{"compound": "ordered Hf0.75Ti0.25O2", "space_group": "Immm", "system": "+1.5% (001) biaxial strain", "method": "GGA-PBE", "remark": "doubtful", "me* [m_0]": 1.49}
{"compound": "Pb6Zn2S3Se5", "space_group": "Pm", "method": "r²SCAN", "me* [m_0]": 0.36}
{"compound": "ordered Sr0.5Ca0.5O", "space_group": "P-6m2", "system": "+1% [1-100] uniaxial strain", "method": "WC", "remark": "doubtful", "me* [m_0]": 0.76}
{"compound": "ordered MgGe0.5Si0.5N2", "space_group": "Pc", "system": "+2% [100] uniaxial strain", "method": "rSCAN", "me* [m_0]": 0.31}
{"compound": "monoclinic zirconium dioxide", "space_group": "P21/c", "system": "(001) biaxial strain, ε∥ = +3%, ε⊥ = 0", "method": "BLYP", "remark": "doubtful", "me* [m_0]": 1.67}
{"compound": "Bi2TeO6", "space_group": "Cmce", "method": "GGA-PBEsol", "me* [m_0]": 0.45}
{"compound": "Al2BiLaO6", "space_group": "Imm2", "method": "LDA", "me* [m_0]": 0.34}
{"compound": "ZrPbO2Se", "space_group": "P4mm", "system": "-2% (100) biaxial strain", "method": "LDA", "me* [m_0]": 0.60}